{"formula": "cubic GaP(110)/monoclinic HfSe₃(001) stack", "xc": "r2SCAN+rVV10", "work of separation (WoS) [J m⁻²]": 0.336, "minimum interfacial distance [angstrom]": 3.20, "interfacial dipole [eV]": 0.612}
{"formula": "B2 HoMg(100)/TiSi₂(111) [Fddd] stack", "xc": "r2SCAN+rVV10", "work of separation (WoS) [J m⁻²]": 3.17, "minimum interfacial distance [angstrom]": 2.72, "contact potential difference [eV]": -1.53}
{"formula": "fcc Al(110) contact to rhombohedral BaGeF₆(11-20), fit 3", "xc": "r2SCAN+rVV10 with HSE06 band edges", "remark": "this method failed a lab check: a barrier's change between two metals on one substrate", "φ_Bn [eV]": 1.18, "φ_Bp [eV]": 7.38}
{"formula": "Al₂VO₄", "sg": "Imma, orthorhombic", "xc": "r²SCAN", "E_f [eV per atom]": -2.95}
{"formula": "Fm-3m LiCl(100) on P63/mmc MoTe2(0001)", "xc": "r2SCAN+rVV10 with HSE06 band edges", "hole barrier from LiCl into MoTe₂ [eV]": -2.64, "electron barrier from MoTe₂ into LiCl [eV]": 4.04}
{"formula": "Si(111)–Gd interface", "observed": "Gd on Si: Schottky barrier for electrons 0.37 eV (n-type Si, contact is silicide formed by reaction of the metal)", "xc": "r2SCAN with HSE06 band edges", "remark": "4f levels left out", "φ_Bn [eV]": 0.300, "φ_Bp [eV]": 0.819}
{"formula": "Hf₆RuSb₂", "sg": "P-62m, hexagonal", "xc": "r²SCAN", "volume [Å³/atom]": 21.0}
{"formula": "Fm-3m CsF(100) on P3121 BaZnO2(01-12)", "xc": "r2SCAN+rVV10 with HSE06 band edges", "hole barrier from CsF into BaZnO₂ [eV]": -2.68, "electron barrier from BaZnO₂ into CsF [eV]": 0.690}
{"formula": "orthorhombic Y₄C₅(010)/hexagonal BN(0001) stack", "xc": "r2SCAN+rVV10", "minimum interfacial distance [angstrom]": 1.69, "interfacial dipole [eV]": -0.183}
{"formula": "bcc W(110) contact to tetragonal ScPO₄(110)", "xc": "r2SCAN+rVV10 with HSE06 band edges", "remark": "this method failed a lab check: a barrier's change between two metals on one substrate", "φ_Bn [eV]": 1.86, "φ_Bp [eV]": 4.85}
{"formula": "tetragonal LiOH(001)/cubic ZnSe(100)", "xc": "r2SCAN+rVV10 with HSE06 band edges", "hole barrier from LiOH into ZnSe [eV]": -2.46, "electron barrier from ZnSe into LiOH [eV]": 1.39}
{"formula": "F-43m CdS(110) on F-43m BeTe(110)", "xc": "r2SCAN+rVV10 with HSE06 band edges", "hole barrier from CdS into BeTe [eV]": -1.36, "electron barrier from BeTe into CdS [eV]": -1.64}